Formula, Symmetry, System, Functional, Calculated Eg^dir [eV]
Hf4 Se7 Te1, Pm, "+3% biaxial strain in (001), no Poisson relaxation", SCAN, 0.369